With PBE0-D3(BJ)//ωB97X-D3(BJ), we obtain for the gas-phase dissociative ionization e⁻ + Zr(CH2SiMe3)Cl3 → ZrCl3 + CH2SiMe3⁺ (rearranged) + 2 e⁻ (remark: not checked against measurements) a thermochemical threshold energy at 0 K of 9.52 eV.

With r2SCAN, we obtain for a Zn atom (bonded to 6 O at 2.01 to 2.22 Å) in amorphous In-Ga-Zn oxide (In:Ga:Zn = 2:1:1) (defect-free, quenched sample 2) (remark: such values missed their lab check; a learned potential made the glass) a quadrupole coupling C_Q of ⁶⁷Zn of 14.8 MHz and a field-gradient asymmetry η of 0.19.

Calculations on Cu(111) with adsorbed CH$_{3}$N(CH$_{3}$)CH$_{2}$C(CH$_{3}$)(O)O with rev-vdW-DF2 yield a shortest bond from adsorbate O to surface Cu of 1.95 Å, a C-N bond length within the adsorbate of 1.48 Å, a longest C-C bond length within the adsorbate of 1.56 Å and a longest C-O bond length within the adsorbate of 1.43 Å.

Calculations on the decomposition of surface-bound Co(C$_{2}$H$_{5}$)Cl to surface-bound Co(C$_{2}$H$_{4}$)Cl and hydrogen adatom on Co(0001) with harmonic transition-state theory on rev-vdW-DF2 (remark: this method missed its lab check on barriers) yield a log10 of the forward rate constant in s⁻¹ (200 °C) of 7.0, a log10 of the forward rate constant in s⁻¹ (300 °C) of 7.9, a log10 of the forward rate constant in s⁻¹ (400 °C) of 8.6 and a log10 of the backward rate constant in s⁻¹ (300 °C, per site at unit coverages) of 3.8.

With optB88-vdW//rev-vdW-DF2, we obtain for Al(Me-amd)(C$_{2}$H$_{5}$)* → Al(C$_{2}$H$_{5}$)* + Me-amd* on Al/Co-terminated CoAl(110) (Me-amd: N,N'-dimethylacetamidinate) (remark: this method puts whole depositions too far uphill) a reaction energy (each species adsorbed separately) of -0.06 eV.

Calculations on O$_{3}$ on the bare NiAl(110) surface (1.08 intact molecules per nm²) with r²SCAN+rVV10 (remark: a lower site may have been missed; at best metastable, as a reacted form is lower in r2SCAN+rVV10) yield a shortest bond from adsorbate O to surface Ni of 1.97 Å, a shortest bond from adsorbate O to surface Al of 1.87 Å and a largest change in O-O bond length on adsorption of 0.215 Å.

With r2SCAN, we obtain for an O atom (bonded to 1 In, 1 Ga and 2 Zn; 2.88 Å from the defect) at an O vacancy holding one H (charge +1; as H on metal; the missing O was bonded to 1 In, 1 Ga and 2 Zn; nearest metals Zn at 2.0 Å, Zn at 2.0 Å, In at 2.2 Å, Ga at 2.5 Å and Zn at 3.4 Å) in amorphous In-Ga-Zn oxide (In:Ga:Zn = 1:1:2) (remark: not checked against measurements; a learned potential made the glass; without the cell's charged background, about 0.2 eV higher per unit of positive charge; with the core hole its sign may differ) an initial-state O 1s binding-energy shift (relative to its element's mean in the defect-free film) of 0.98 eV and an initial-state O 1s binding-energy shift (relative to the same atom without the defect) of 0.26 eV.

With r2SCAN, we obtain for an osmium-on-silicon antisite defect (Os$_{\mathrm{Si}}$) in OsSi [Pm-3m] a relaxation volume (216-site supercell) of 5.9 Å³, a distance from the defect atom to the nearest Os atom of 2.59 Å, a Bader charge of the Os defect atom of 0.09 e and a local magnetic moment of the Os defect atom along the cell's of 1.09 μB.